Calculated properties

Calculations on monoclinic ordered Ba0.5Sr0.5Mg2Ti2O7 (space group Cm) with DFT (PBEsol) yield an E_mix (ref. SrMg2Ti2O7 and BaMg2Ti2O7, both Cm) of 0.881 meV atom⁻¹.